gas-phase dissociative ionization e⁻ + SbCl2(NEt2) → SbCl(NEt2) + Cl⁺ + 2 e⁻
functional: B2GP-PLYP-D3(BJ)//ωB97X-D3(BJ)
remark: not checked against measurements
E$_{th}$ (thermochemical, 0 K): 16.35 eV

gas-phase dissociative ionization e⁻ + Te(OiPr)2 → Te(OiPr) + OiPr⁺ (rearranged) + 2 e⁻
functional: ωB97M-V//ωB97X-D3(BJ)
remark: not checked against measurements
E$_{th}$ (thermochemical, 0 K): 7.97 eV